Computed values

[ωB97M-V//ωB97X-D3(BJ)] the gas-phase ion-pair formation e⁻ + Nb(NtBu)H2 → Nb(NtBu)H⁺ + H⁻ + e⁻ (remark: not checked against measurements): thermodynamic energy threshold E_thr at 0 K = 8.76 eV
[PBE0-D3(BJ)//ωB97X-D3(BJ)] gas-phase dissociative electron attachment e⁻ + RuMeF2 → RuF2⁻ + CH3 (remark: not checked against measurements): thermodynamic energy threshold E_thr at 0 K = 0.19 eV
[PBE0-D3(BJ)//ωB97X-D3(BJ)] the gas-phase dissociative electron attachment e⁻ + MoCl3(NCMe) → MoCl3⁻ + MeCN, NCMe: acetonitrile (remark: not checked against measurements): thermodynamic energy threshold E_thr at 0 K = -1.58 eV
[ωB97M-V//ωB97X-D3(BJ)] gas-phase dissociative electron attachment e⁻ + Zn(EtCp) → Zn + EtCp⁻ (remark: not checked against measurements): thermodynamic energy threshold E_thr at 0 K = -1.11 eV
[ωB97M-V//ωB97X-D3(BJ)] gas-phase dissociative ionization e⁻ + HfCl3(NHtBu) → HfCl3⁺ + NHtBu + 2 e⁻ (remark: not checked against measurements): thermodynamic energy threshold E_thr at 0 K = 12.34 eV
[ωB97M-V//ωB97X-D3(BJ)] the gas-phase dissociative ionization e⁻ + BH3(PH3) → BH2(PH3) + H⁺ + 2 e⁻ (remark: not checked against measurements): thermodynamic energy threshold E_thr at 0 K = 17.39 eV
[ωB97M-V//ωB97X-D3(BJ)] Cl⁻ + BiO⁺ ion-pair channel of gas-phase BiOCl under electron impact (remark: not checked against measurements): thermodynamic energy threshold E_thr at 0 K = 7.52 eV
[ωB97M-V//ωB97X-D3(BJ)] dissociative ionization of gaseous PtBr(CO)2 by electron impact to give PtBr(CO) + CO⁺ + 2 e⁻ (remark: not checked against measurements): thermodynamic energy threshold E_thr at 0 K = 15.06 eV